Within r2SCAN+rVV10, the reaction C=C + H2O → C(OH)-CH of one molecule with one C=C bond in hydrogenated amorphous carbon (a-C:H) with 36% H (modelled as C96H54) (at one 1.33 Å bond picked as typical, with the attacked C bonded to 3 C, and the double bond's other C to 3 C at angles of 108° and 125° to the bond, with the molecule beside it, before it reacts) (remark: the glass is a bond-switching model) is found to have a distance from the attacked C to the double bond's other C of 1.34 Å, a distance from the attacked C to the molecule's O of 3.09 Å, a distance from the molecule's O to the transferred H of 0.97 Å and a distance from the double bond's other C to the transferred H of 2.85 Å.